DFT results

formula & case & functional & remark & result \\
\hline
isolated neutral Na–Y diatomic system & lowest state found, E(AB) − E(A) − E(B) & scalar-relativistic LDA & not checked against measurements & interatomic potential energy U(r) at r = 0.2 Å 8159.9 eV; interatomic potential energy U(r) at r = 0.25 Å 5097.6 eV; interatomic potential energy U(r) at r = 0.3 Å 3327.2 eV; interatomic potential energy U(r) at r = 0.35 Å 2267.2 eV; interatomic potential energy U(r) at r = 0.4 Å 1609.9 eV; interatomic potential energy U(r) at r = 0.45 Å 1183.9 eV \\
isolated neutral In–Bi diatomic system & lowest state found, E(AB) − E(A) − E(B) & scalar-relativistic Hartree-Fock & not checked against measurements & interatomic potential energy U(r) at r = 0.9 Å 570.0 eV; interatomic potential energy U(r) at r = 1 Å 365.9 eV; interatomic potential energy U(r) at r = 1.1 Å 234.5 eV \\
an isolated pair of neutral Nb and Au atoms & lowest electronic state found, relative to the separate atoms & scalar-relativistic LDA & not checked against measurements & interatomic potential energy U(r) at r = 1.4 Å 37.82 eV; interatomic potential energy U(r) at r = 1.5 Å 22.98 eV; interatomic potential energy U(r) at r = 1.6 Å 13.38 eV; interatomic potential energy U(r) at r = 1.8 Å 3.018 eV; interatomic potential energy U(r) at r = 2 Å -1.367 eV; interatomic potential energy U(r) at r = 2.2 Å -3.067 eV \\
an isolated pair of neutral H and Re atoms & lowest electronic state found, relative to the separate atoms & scalar-relativistic ωB97M-V & not checked against measurements & interatomic potential energy U(r) at r = 0.07 Å 8175.3 eV; interatomic potential energy U(r) at r = 0.1 Å 4657.4 eV; interatomic potential energy U(r) at r = 0.125 Å 3190.4 eV; interatomic potential energy U(r) at r = 0.15 Å 2286.3 eV; interatomic potential energy U(r) at r = 0.2 Å 1272.0 eV; interatomic potential energy U(r) at r = 0.25 Å 771.9 eV \\
isolated neutral V–Pt diatomic system & lowest state found, E(AB) − E(A) − E(B) & scalar-relativistic Hartree-Fock & not checked against measurements; lacks spin-orbit coupling, which matters here & interatomic potential energy U(r) at r = 1 Å 147.6 eV; interatomic potential energy U(r) at r = 1.1 Å 91.44 eV; interatomic potential energy U(r) at r = 1.2 Å 57.13 eV; interatomic potential energy U(r) at r = 1.3 Å 35.45 eV; interatomic potential energy U(r) at r = 1.4 Å 22.13 eV; interatomic potential energy U(r) at r = 1.5 Å 13.93 eV \\
isolated neutral Kr–W diatomic system & lowest state found, E(AB) − E(A) − E(B) & scalar-relativistic Hartree-Fock & not checked against measurements; lacks spin-orbit coupling, which matters here & interatomic potential energy U(r) at r = 1.8 Å 11.51 eV; interatomic potential energy U(r) at r = 2 Å 5.764 eV; interatomic potential energy U(r) at r = 2.2 Å 2.982 eV; interatomic potential energy U(r) at r = 2.4 Å 1.641 eV; interatomic potential energy U(r) at r = 2.6 Å 0.970 eV; interatomic potential energy U(r) at r = 2.8 Å 0.608 eV \\
an isolated pair of neutral F and Mg atoms & lowest electronic state found, relative to the separate atoms & scalar-relativistic LDA & not checked against measurements & interatomic potential energy U(r) at r = 0.9 Å 43.94 eV; interatomic potential energy U(r) at r = 1 Å 24.64 eV; interatomic potential energy U(r) at r = 1.1 Å 11.94 eV; interatomic potential energy U(r) at r = 1.2 Å 4.202 eV; interatomic potential energy U(r) at r = 1.3 Å -0.365 eV; interatomic potential energy U(r) at r = 1.4 Å -2.979 eV \\
isolated neutral K–Tc diatomic system & lowest state found, E(AB) − E(A) − E(B) & scalar-relativistic LDA & not checked against measurements & interatomic potential energy U(r) at r = 1.2 Å 47.11 eV; interatomic potential energy U(r) at r = 1.3 Å 30.69 eV; interatomic potential energy U(r) at r = 1.4 Å 19.60 eV; interatomic potential energy U(r) at r = 1.5 Å 12.02 eV; interatomic potential energy U(r) at r = 1.6 Å 7.020 eV; interatomic potential energy U(r) at r = 1.8 Å 1.946 eV \\